Simulation summary

H interstitial in low-density amorphous InGaZnO4 (4.75 g/cm³), 168-atom cell, configuration 6 | DD-PBE0 (remark: a learned potential made the glass; the activation energy is too high, to judge by measurements) | long-range migration barrier from the deepest site (charge +1): 1.54 eV
amorphous Ga2O3 containing an H_i defect, 180-atom cell, configuration 8 | HSE06 (relaxed in HSE06) (remark: a learned potential made the glass; the activation energy is too high, to judge by measurements) | long-range migration barrier from the deepest site (charge +1): 1.29 eV